{"compound": "GeSb2Te4", "space_group": "R3m", "system": "two-dimensional structure, 1 layer", "method": "LDA", "calculated band gap [eV]": 0.32}
{"compound": "BVCGe", "space_group": "R3m", "system": "two-dimensional structure, 4 layers", "method": "PBE+D3(BJ)", "calculated band gap [eV]": 0.00}